Calculated properties

| Crystal | Case | Functional | Remark | Infrared intensity per cell for polarization perpendicular to the surface [km/mol] |
|---|---|---|---|---|
| alpha-cristobalite SiO2 (101) surface carrying 4.9 × 10¹⁴ single silanols/cm² | band of the C-C stretch of CH bonded to two C and Hf (mixed with the bend of CH bonded to two C and Hf; C-C stretch of CH3 bonded to C; the higher in wavenumber of 2 such; one mode per cell) at the reacting site after the step O-H* + Hf(MeCp)2Me(OMe) → O-Hf(MeCp)Me(OMe)* + MeCpH, 1.6 nm² cell | PBEsol | not checked against measurements; the product may have lower forms | 3.6 |